Calculated properties

## GaAl3Te6 (P1, #1)
HSE06 results
calculated smallest valence-to-conduction band separation at the same k-point: 1.39 eV
calculated band gap including spin-orbit coupling: 1.28 eV

## Hg3Te2S (Imm2, #44)
r²SCAN+rVV10 results
compression modulus: 48 GPa